Calculated properties

Formula & Space group & System & Functional & Remark & Substitution energy [eV] \\
\hline
hexagonal YTlSSe & P6$_{3}$mc, #186 & Te dopant on a Se site, substitution level 1/8 & MS1 & doubtful: it includes the strain energy of another functional's geometry & 0.8 \\
TaMoCo3Al7 & P1 & Si substituting for Al (next to 10 Al, 1 Mo and 1 Ta), 1 in 21 & MACE-MPA-0 (machine-learned potential) & - & 0.2 \\
trigonal Ba$_{3}$Hf$_{2}$BiO$_{9}$ & P$\bar{3}$, #147 & Y dopant on a Ba site (site 2 of 2), substitution level 1/9 & DFT-r2SCAN & - & -1.1 \\
Hf2SnGeO8 & Pm & Ga substituting for Sn, 1 in 4 & DFT-PBEsol & - & 1.4 \\
Chevrel-phase Mo$_{3}$S$_{4}$ & - & B dopant on a S site (4-fold site), substitution level 1/16 & optB88-vdW & doubtful: it includes the strain energy of another functional's geometry & 3.3 \\
BaAuZn2Ge & I4mm & Cd substituting for Au, 1 in 5 & PET-MAD-S 1.6 (machine-learned potential) & - & 0.8 \\
rhombohedral GaAlS$_{3}$ & R32, #155 & Sb dopant on a S site (site 1 of 2), substitution level 1/24 & revTPSS & doubtful: it includes the strain energy of another functional's geometry & 3.1 \\
tetragonal BaMgBiF & P4/nmm, #129 & Cl dopant on a F site, substitution level 1/8 & SevenNet-l3i5 (machine-learned potential) & - & 2.1 \\
A15 Cr$_{3}$Ge & - & Ga dopant on a Cr site, substitution level 1/24 & DFT-HSE06 & - & 0.4 \\
orthorhombic AgAlSTe & I2$_{1}$2$_{1}$2$_{1}$, #24 & I dopant on a Te site, substitution level 1/8 & WC & doubtful: it includes the strain energy of another functional's geometry & 0.8 \\
Sr2Ru2As2N & C2/m & Sb substituting for As, 1 in 8 & DFT-HSE06 & doubtful: it includes the strain energy of another functional's geometry & 0.6 \\
Ca3Au4Sn & R-3m & Cu substituting for Au (14-fold site), 1 in 16 & PET-OMat-S (machine-learned potential) & - & 1.3 \\
arsenopyrite-type iridium pernitride & - & Hf dopant on an Ir site, substitution level 1/16 & optB88-vdW & doubtful: it includes the strain energy of another functional's geometry & -3.1 \\
trigonal ordered W$_{0.5}$Mo$_{0.5}$Al$_{5}$ & P312, #149 & Cd dopant on an Al site (site 1 of 5), substitution level 1/30 & DFT-HSE06 & doubtful: it includes the strain energy of another functional's geometry & 1.5 \\
YScSe2 & R-3m & S substituting for Se, 1 in 14 & DFT (LDA) & doubtful: it includes the strain energy of another functional's geometry & -0.9 \\
CaTiGeO5 & C2/c & In substituting for Ti, 1 in 4 & DFT-r2SCAN & - & 7.1 \\
tetragonal Mg$_{4}$IrZn & I4/m, #87 & Ag dopant on an Ir site, substitution level 1/10 & DFT-r2SCAN & doubtful & 1.2 \\
hexagonal tungsten disilicide & P6$_{2}$22, #180 & Br dopant on a Si site, substitution level 1/18 & DFT-r2SCAN & - & 5.8 \\
tetragonal ordered Ga$_{0.625}$Al$_{0.375}$As & P$\bar{4}$m2, #115 & Te dopant on an As site (next to 1 Al and 3 Ga), substitution level 1/32 & r2SCAN+rVV10 & doubtful: it includes the strain energy of another functional's geometry & 1.1 \\
tetragonal LaRh$_{2}$GaGe & I4mm, #107 & Cu dopant on a Ga site, substitution level 1/5 & BLYP & doubtful: it includes the strain energy of another functional's geometry & 1.0 \\
Br$_{6}$GeScTl & P312 & In atom occupying a Tl lattice site, 1 in every 6 substituted & DFT-PBEsol & - & 0.4 \\
monoclinic CaY$_{2}$ZrAs$_{4}$ & P2/m, #10 & Na dopant on a Ca site, substitution level 1/4 & MACE-MPA-0 (machine-learned potential) & - & 2.3 \\
orthorhombic TaIr & Pmma, #51 & Ge dopant on an Ir site (site 1 of 2), substitution level 1/12 & r2SCAN+D3(BJ)-ATM & - & 1.2 \\
beta-aluminum titanate & Cmcm, #63 & Zn dopant on an Al site, substitution level 1/12 & DFT-HSE06 & doubtful: it includes the strain energy of another functional's geometry & 6.8 \\
Ni2Ge & P63/mmc & Ga substituting for Ge, 1 in 12 & SCAN & doubtful: it includes the strain energy of another functional's geometry & -0.2 \\
hexagonal Hf$_{4}$ZnN$_{2}$S & P$\bar{6}$m2, #187 & Se dopant on a N site, substitution level 1/8 & DFT-r2SCAN & doubtful & 3.9 \\
cubic Laves phase ScNi$_{2}$ & - & Hf dopant on a Sc site, substitution level 1/8 & revTPSS & doubtful: it includes the strain energy of another functional's geometry & 0.0 \\
K2B2S7 & P-1 & Sr substituting for K, 1 in 8 & BLYP+D3(BJ) & doubtful: it includes the strain energy of another functional's geometry & -1.0 \\
tetragonal MoCuAl$_{4}$ & P4/mmm, #123 & Co dopant on a Cu site, substitution level 1/4 & DFT-HSE06 & - & 0.3 \\
stannite-type CZTSe & - & W dopant on a Cu site, substitution level 1/8 & r2SCAN+rVV10 & doubtful: it includes the strain energy of another functional's geometry & 3.5 \\
BaCa2MgSe4 & Cmcm & Br substituting for Se (next to 4 Ca), 1 in 16 & PET-MAD-S 1.6 (machine-learned potential) & - & -0.3 \\
Nb2AsP & C2 & C substituting for P (site 2 of 2), 1 in 9 & r2SCAN+SOC & - & 2.8 \\